Simulation summary

[r²SCAN+rVV10] layered hexagonal phase of GaN containing magnesium at 16.7% and tantalum at 8.33% of the cation sites, constrained to stay flat, fully relaxed, single Ga36Mg8Ta4N48 SQS (remark: not checked against measurements): cell parameter a = 3.385 Å, cell parameter c = 4.540 Å
[LDA] held-flat layered hexagonal Al0.75Sc0.25N with mutually compensating vacancies on the cation (2.08%) and N (2.08%) sublattices, fully relaxed, single Al35Sc12N47 SQS: cell parameter a = 3.373 Å, cell parameter c = 4.214 Å